First-principles data

Al(CH₃O)Cl on the Al-terminated (110) surface of D0₂₃ ZrAl₃ / rev-vdW-DF2 / aluminum–chlorine bond length in the adsorbate: 2.15 Å